crystal  system  theory  remark  result
Cl interstitial in amorphous In-Ga-Zn-O (In:Ga:Zn = 3:2:1)  mean of the values at the individual sites  HISS  a learned potential made the glass; not checked against measurements; a lower hop is often missed; one hop doesn't show how mobile it is  lowest single-hop barrier (charge -1, Cl moves to another place) 1.41 eV
H at an interstitial site in amorphous In-Sb oxide (In:Sb = 5:1 at. ratio)  mean of the values at the individual sites  r2SCAN  a learned potential made the glass; not checked against measurements  lowest single-hop barrier (charge +1, the proton moves to another O) 0.66 eV
a-InGaZnO (In:Ga:Zn = 5:1:6) with one O atom replaced by Cl  mean of the values at the individual sites  HSE06  a learned potential made the glass; not checked against measurements; a lower hop is often missed; one hop doesn't show how mobile it is; the sites that gave a value needn't be typical  lowest single-hop barrier (charge +1, Cl moves to another place) 1.52 eV
interstitial O in amorphous In-Ga oxide (In:Ga = 1:1)  mean over sites  r2SCAN  a learned potential made the glass; not checked against measurements; it may sooner change its charge at most sites; a lower hop is often missed  lowest single-hop barrier (charge 0, the O-O bond passes to another pair of O) 0.90 eV
H interstitial in amorphous In-Sn-Zn-O (In:Sn:Zn = 3:1:2)  mean of the values at the individual sites  HISS  a learned potential made the glass; not checked against measurements; only 6 of 18 sites gave a value; in r2SCAN it would probably ionise first at some sites; a larger cell would probably lower r2SCAN's barrier at most sites  lowest single-hop barrier (charge -1, from H on metal to a hydroxyl) 1.03 eV
F at an interstitial site in amorphous Ga-Zn oxide (Ga:Zn = 5:1 at. ratio)  mean of the values at the individual sites  HSE06 (relaxed in HSE06)  a learned potential made the glass; not checked against measurements; a lower hop is often missed; one hop doesn't show how mobile it is  lowest single-hop barrier (charge -1, F moves to another place) 0.84 eV
H interstitial in amorphous In-Al-Zn-O (In:Al:Zn = 3:1:2)  average of 3 sites, each coordinated by 2 Zn  HSE06  a learned potential made the glass; not checked against measurements; in r2SCAN it would probably ionise first at some sites  lowest single-hop barrier (charge -1, H moves among the metals) 0.99 eV
interstitially incorporated O$_{2}$ molecule in amorphous-phase In$_{2}$O$_{3}$  mean across sites adjacent to voids  HSE06 (relaxed in HSE06)  a learned potential made the glass; not checked against measurements; it may sooner change its charge at most sites; a lower hop is often missed; one hop doesn't show how mobile it is; the sites that gave a value needn't be typical  lowest single-hop barrier (charge 0, O2 moves to another place) 1.42 eV
interstitial H in amorphous In-Y oxide (In:Y = 5:1)  mean over sites  HISS  a learned potential made the glass; not checked against measurements; in r2SCAN it would probably ionise first at some sites  lowest single-hop barrier (charge -1, H moves among the metals) 0.85 eV
Cl-for-O substitution in amorphous In-Zn oxide with 1 In to every 3 Zn  mean of the values at the individual sites  HSE06  a learned potential made the glass; not checked against measurements; a lower hop is often missed; one hop doesn't show how mobile it is  lowest single-hop barrier (charge +1, Cl moves to another place) 1.97 eV
an O vacancy in amorphous In-Mg-Zn oxide (In:Mg:Zn = 3:1:2)  mean over sites  DD-PBE0  a learned potential made the glass; not checked against measurements; only 5 of 12 sites gave a value; in r2SCAN it would probably ionise first at most sites; a larger cell would probably lower r2SCAN's barrier at most sites  lowest single-hop barrier (charge 0, the vacancy moves) 1.40 eV
F-for-O substitution in amorphous In-Ga oxide with 1 In to every 5 Ga  mean of the values at the individual sites  DD-PBE0  a learned potential made the glass; not checked against measurements; a lower hop is often missed; one hop doesn't show how mobile it is  lowest single-hop barrier (charge +1, F moves to another place) 1.43 eV
O at an interstitial site in amorphous In-Ga oxide (In:Ga = 2:1 at. ratio)  mean of the values at the individual sites  HISS  a learned potential made the glass; not checked against measurements; it may sooner change its charge at some sites; a lower hop is often missed  lowest single-hop barrier (charge -2, the spare oxide ion moves on) 0.94 eV
interstitial H in amorphous InGaZnO4  mean over 7 sites with 2 Zn around the site  HSE06  a learned potential made the glass; not checked against measurements; in r2SCAN it would probably ionise first at some sites  lowest single-hop barrier (charge -1, H moves among the metals) 0.62 eV
amorphous SnO$_{2}$ containing an H_i defect  mean of the values at the individual sites  HSE06  a learned potential made the glass; not checked against measurements; only 6 of 18 sites gave a value; in r2SCAN it would probably ionise first at some sites  lowest single-hop barrier (charge -1, H moves among the metals) 0.80 eV
H at an O vacancy site in amorphous In W oxide with In and W in the atomic ratio 5:1  mean of the values at the individual sites  HSE06 (relaxed in HSE06)  a learned potential made the glass; not checked against measurements; in r2SCAN it would probably ionise first at some sites  lowest single-hop barrier (charge +1, from H on metal to a hydroxyl) 1.15 eV; lowest single-hop barrier (charge +1, H moves among the metals) 1.25 eV